DFT results

InGaZnO₄ (space group P2/m, no. 10), Mn incorporated on the Ga sublattice, cation-ordered structure, total magnetic moment 3 μB for q = +1 and 4 μB for q = 0 / HSE06 + one-dimensional multiphonon theory (remark: other routes probably dominate; such values missed their lab check badly, and real capture can be far faster) / direct non-radiative multiphonon capture cross-section for holes at 150 K, defect initially in charge state 0: 2.9e-17 cm² / direct non-radiative multiphonon capture cross-section for holes at 450 K, defect initially in charge state 0: 1.2e-17 cm² / hole capture coefficient C_p at 300 K by direct multiphonon capture, initial charge state 0: 1.4e-10 cm³/s / E_a(σ_p) near 300 K, q = 0 before capture: -0.02 eV